First-principles data

At the r2SCAN level, the 193Ir Mössbauer resonance in IrAsP (space group P2<sub>1</sub>/c, no. 14) shows a δ(Ir) relative to metallic Ir of 0.13 mm/s.
At the r2SCAN level, the 193Ir Mössbauer resonance in Hf<sub>2</sub>Ni<sub>2</sub>Ir (space group P4/mbm, no. 127) shows a δ(Ir) relative to metallic Ir of 0.46 mm/s.
At the r2SCAN level, the 193Ir Mössbauer spectrum of Y2IrGe2 (space group C2/m) shows a δ(Ir) relative to metallic Ir of 0.47 mm/s.
According to r2SCAN, the 193Ir Mössbauer resonance in SrIr<sub>3</sub>Si<sub>7</sub> (space group R-3c, no. 167) has a δ(Ir) relative to metallic Ir of 0.38 mm/s.
According to r2SCAN, the 193Ir Mössbauer resonance in Co<sub>5</sub>Ir (space group Amm2, no. 38) has a δ(Ir) relative to metallic Ir of 1.06 mm/s.
At the r2SCAN level, the 193Ir Mössbauer resonance in LaIrCu<sub>4</sub> (space group Cmmm, no. 65) shows a δ(Ir) relative to metallic Ir of 0.64 mm/s.
At the r2SCAN level, the 193Ir Mössbauer resonance in FeRhIrGa (space group F-43m, no. 216) shows a δ(Ir) relative to metallic Ir of -0.49 mm/s and a nuclear quadrupole splitting of Ir of 0.00 mm/s.
According to r2SCAN, the 193Ir Mössbauer resonance in Ba<sub>4</sub>Ir (space group Fdd2, no. 43) has a δ(Ir) relative to metallic Ir of 3.03 mm/s.
According to r2SCAN, the 193Ir Mössbauer resonance in Ba<sub>12</sub>IrAg<sub>6</sub> (space group R-3, no. 148) has a δ(Ir) relative to metallic Ir of 3.27 mm/s.
At the r2SCAN level, the 193Ir Mössbauer resonance in Co<sub>4</sub>Ir (space group Imma, no. 74) shows a δ(Ir) relative to metallic Ir of 0.49 mm/s.
According to r2SCAN, the 193Ir Mössbauer resonance in Y<sub>3</sub>Ni<sub>8</sub>Ir (space group R-3m, no. 166) has a δ(Ir) relative to metallic Ir of 1.62 mm/s.
At the r2SCAN level, the 193Ir Mössbauer resonance in Ba<sub>2</sub>IrIn<sub>6</sub> (space group P-3m1, no. 164) shows a δ(Ir) relative to metallic Ir of -0.35 mm/s.